First-principles data

Task: estimate the a dielectric-dependent hybrid+SOC result for CaTiO3/La0.5Y0.5AlO3 on CaTiO3(001) (remark: this method failed a lab check: barrier for electrons).
Answer: conduction band offset ΔE$_c$ (positive if lower in the first layer) 2.397 eV

Task: estimate the HSE06+SOC result for the AlSb/GaSb$_{0.8125}$As$_{0.1875}$ interface grown on GaSb(001).
Answer: conduction band offset ΔE$_c$ (positive if lower in the first layer) -0.674 eV, valence band offset ΔE$_v$ (positive if lower in the second layer) -0.411 eV, calculated band gap E$_g$ of the first layer 1.456 eV and calculated band gap E$_g$ of the second layer 0.371 eV

Task: estimate the HSE06+SOC result for the In$_{0.375}$Ga$_{0.625}$P$_{0.4375}$Sb$_{0.5625}$/InAs interface grown on GaSb(001).
Answer: conduction band offset ΔE$_c$ (positive if lower in the first layer) -0.596 eV, valence band offset ΔE$_v$ (positive if lower in the second layer) 0.328 eV, calculated band gap E$_g$ of the first layer 0.531 eV and calculated band gap E$_g$ of the second layer 0.263 eV

Q: What does HSE06+SOC give for the Al$_{0.3125}$In$_{0.6875}$As/Al$_{0.875}$Ga$_{0.125}$As$_{0.6875}$Sb$_{0.3125}$ interface grown on InP(001)?
A: The conduction band offset ΔE$_c$ (positive if lower in the first layer) is 0.581 eV, the valence band offset ΔE$_v$ (positive if lower in the second layer) is -0.063 eV, the calculated band gap E$_g$ of the first layer is 1.003 eV and the calculated band gap E$_g$ of the second layer is 1.521 eV.

Task: estimate the HSE06+SOC result for the Hg$_{0.0625}$Cd$_{0.9375}$S$_{0.875}$Te$_{0.125}$/CdSe$_{0.4375}$S$_{0.5625}$ interface grown on InP(110).
Answer: conduction band offset ΔE$_c$ (positive if lower in the first layer) 0.036 eV, valence band offset ΔE$_v$ (positive if lower in the second layer) 0.143 eV, calculated band gap E$_g$ of the first layer 1.531 eV and calculated band gap E$_g$ of the second layer 1.710 eV

Q: What does HSE06+SOC give for the Cd$_{0.375}$Hg$_{0.625}$Se/Hg$_{0.1875}$Zn$_{0.8125}$S$_{0.0625}$Te$_{0.9375}$ interface grown on Zn$_{0.1875}$Cd$_{0.8125}$Se(001)?
A: The conduction band offset ΔE$_c$ (positive if lower in the first layer) is 1.560 eV, the valence band offset ΔE$_v$ (positive if lower in the second layer) is -0.418 eV, the calculated band gap E$_g$ of the first layer is 0.265 eV and the calculated band gap E$_g$ of the second layer is 1.407 eV.

Task: estimate the a dielectric-dependent hybrid+SOC result for Ba0.5Pb0.5Ti0.5Ge0.5O3/BaSn0.5Ge0.5O3 on BaSn0.5Ge0.5O3(001) (remark: this method failed a lab check: barrier for electrons).
Answer: conduction band offset ΔE$_c$ (positive if lower in the first layer) -2.191 eV

Task: estimate the HSE06+SOC result for the In$_{0.0625}$Al$_{0.8125}$Ga$_{0.125}$As/Al$_{0.9375}$Ga$_{0.0625}$As$_{0.8125}$Sb$_{0.1875}$ interface grown on GaAs(110).
Answer: conduction band offset ΔE$_c$ (positive if lower in the first layer) -0.161 eV, valence band offset ΔE$_v$ (positive if lower in the second layer) -0.277 eV, calculated band gap E$_g$ of the first layer 1.898 eV and calculated band gap E$_g$ of the second layer 1.460 eV

Q: What does HSE06+SOC give for the Al$_{0.75}$In$_{0.25}$P/GaAs interface grown on GaAs(001)?
A: The conduction band offset ΔE$_c$ (positive if lower in the first layer) is 0.078 eV, the valence band offset ΔE$_v$ (positive if lower in the second layer) is -0.823 eV, the calculated band gap E$_g$ of the first layer is 2.049 eV and the calculated band gap E$_g$ of the second layer is 1.304 eV.

Q: What does HSE06+SOC give for the Ga$_{0.6875}$Al$_{0.3125}$N/GaN interface grown on Al$_{0.4375}$Ga$_{0.5625}$N(0001)?
A: The conduction band offset ΔE$_c$ (positive if lower in the first layer) is -0.343 eV, the calculated band gap E$_g$ of the first layer is 3.898 eV and the calculated band gap E$_g$ of the second layer is 3.282 eV.

Q: What does HSE06+SOC give for the Ga$_{0.8125}$Al$_{0.1875}$P/AlP$_{0.4375}$As$_{0.5625}$ interface grown on GaAs$_{0.375}$P$_{0.625}$(001)?
A: The conduction band offset ΔE$_c$ (positive if lower in the first layer) is -0.282 eV, the valence band offset ΔE$_v$ (positive if lower in the second layer) is 0.166 eV, the calculated band gap E$_g$ of the first layer is 2.058 eV and the calculated band gap E$_g$ of the second layer is 1.942 eV.

Task: estimate the HSE06+SOC result for the GaSb$_{0.375}$As$_{0.625}$/Ga$_{0.25}$In$_{0.75}$As interface grown on InP(001).
Answer: conduction band offset ΔE$_c$ (positive if lower in the first layer) -0.473 eV, valence band offset ΔE$_v$ (positive if lower in the second layer) 0.285 eV, calculated band gap E$_g$ of the first layer 0.637 eV and calculated band gap E$_g$ of the second layer 0.448 eV